Calculated properties

At the DFT-PBEsol level, the (0001) face of Li3Ga2 (No. 166) (13.8 Å thick film) shows a density of states within about 0.2 eV of the Fermi level of 0.406 states/eV per atom.